Task: estimate the rev-vdW-DF2 + harmonic transition-state theory result for H out-diffusion at the ferromagnetic Ni(111) surface (the most weakly bound atom of an adsorbed layer of 10.5 H atoms/nm² (5 per cell), with the others left on the surface, from its most stable site 2.15 to 4.3 Å deep to that up to 2.15 Å deep, no tunneling) (remark: not checked against measurements).
Answer: base-10 logarithm of the rate constant in s⁻¹ at 200 °C 7.7, base-10 logarithm of the rate constant in s⁻¹ at 300 °C 8.6 and base-10 logarithm of the rate constant in s⁻¹ at 400 °C 9.2

Q: What does RPBE + harmonic transition-state theory on rescaled rev-vdW-DF2 geometries and vibrations give for outward H diffusion at stepped Rh(211) (1.4 H atoms/nm², from its most stable site up to 2.15 Å deep to that on the surface, no tunneling) (remark: the same calculation in rev-vdW-DF2 missed its lab check)?
A: The base-10 logarithm of the rate constant in s⁻¹ at 200 °C is 11.6, the base-10 logarithm of the rate constant in s⁻¹ at 300 °C is 11.8 and the base-10 logarithm of the rate constant in s⁻¹ at 400 °C is 12.0.

Task: estimate the BEEF-vdW + harmonic transition-state theory on rescaled rev-vdW-DF2 geometries and vibrations result for C diffusion away from the bulk at the Sc-terminated ScSi(010) surface (axes c < a < b, 1.7 C atoms/nm², from its most stable site up to 2.15 Å deep to that on the surface) (remark: not checked against measurements; a host atom moved far off its site; run without spin, though it may be magnetic).
Answer: base-10 logarithm of the rate constant in s⁻¹ at 200 °C -1.3, base-10 logarithm of the rate constant in s⁻¹ at 300 °C 1.1 and base-10 logarithm of the rate constant in s⁻¹ at 400 °C 2.8

Q: What does r2SCAN+rVV10 + harmonic transition-state theory on rescaled rev-vdW-DF2 geometries and vibrations give for P out-diffusion at the Si-terminated tetragonal MoSi2(112) surface (1.2 P atoms/nm², from its most stable site up to 2.15 Å deep to that on the surface) (remark: not checked against measurements; a host atom moved far off its site; metastable, as a structure with a displaced host atom lies over 1 eV lower; the saddle leads to a state with a displaced host atom)?
A: The base-10 logarithm of the rate constant in s⁻¹ at 200 °C is 12.3, the base-10 logarithm of the rate constant in s⁻¹ at 300 °C is 12.4 and the base-10 logarithm of the rate constant in s⁻¹ at 400 °C is 12.5.

Task: estimate the r2SCAN+rVV10 + harmonic transition-state theory on rescaled rev-vdW-DF2 geometries and vibrations result for inward diffusion of H at the Cu(100) surface (the most weakly bound atom of an adsorbed layer of 10.2 H atoms/nm² (6 per cell), with the others left on the surface, from its most stable site on the surface to that up to 2.15 Å deep, no tunneling) (remark: not checked against measurements; metastable, as a structure with another adatom moved lies lower; a lower minimum on the outer side makes the barrier from there higher; rough, as the saddle is mainly a motion of other atoms; the saddle leads to a state with another adatom moved).
Answer: base-10 logarithm of the rate constant in s⁻¹ at 200 °C 8.1, base-10 logarithm of the rate constant in s⁻¹ at 300 °C 9.0 and base-10 logarithm of the rate constant in s⁻¹ at 400 °C 9.6

Task: estimate the transition-state theory on r2SCAN+rVV10 result for the reaction Mg-O + H2 → Mg-H + H-O of one molecule with one Mg-O bond in amorphous MgSiO3 (at one 2.01 Å bond picked for a low transition state, with the attacked Mg bonded to 4 O, and the leaving O to 1 Si and 3 Mg at angles of 88°, 91° and 122° to the bond) (remark: not checked against measurements; a learned potential made the glass; other bonds change too; the search is unsure in glasses with a metal; rough, as the saddle's unstable mode wasn't resolved; a higher saddle may lie on the way; no tunnelling or back reaction).
Answer: log10 of the reaction rate constant k in s⁻¹ at 400 °C, starting from the molecular precursor state beside the bond 6.4 and log10 of the reaction rate constant k in s⁻¹ at 900 °C, starting from the molecular precursor state beside the bond 9.0

Q: What does transition-state theory on r2SCAN+rVV10 give for the reaction Ge-Se + HCl → Ge-Cl + H-Se of one molecule with one Ge-Se bond in amorphous GeSe2 (at one 2.36 Å bond picked as typical, with the attacked Ge bonded to 4 Se, and the leaving Se to 2 Ge at an angle of 102° to the bond) (remark: not checked against measurements; a learned potential made the glass; may be several orders of magnitude too high; no tunnelling or back reaction)?
A: The log10 of the reaction rate constant k in s⁻¹ at 25 °C, starting from the molecular precursor state beside the bond is 2.6 and the log10 per-bond rate (s⁻¹, equilibrated with 1 bar of gas, 25 °C) is -12.6.

Q: What does BEEF-vdW + harmonic transition-state theory on rescaled rev-vdW-DF2 geometries and vibrations give for inward diffusion of F at the Mo(100) surface (1.3 F atoms/nm², from its most stable site up to 2.15 Å deep to that 2.15 to 4.3 Å deep) (remark: not checked against measurements)?
A: The base-10 logarithm of the rate constant in s⁻¹ at 200 °C is 4.1, the base-10 logarithm of the rate constant in s⁻¹ at 300 °C is 5.5 and the base-10 logarithm of the rate constant in s⁻¹ at 400 °C is 6.5.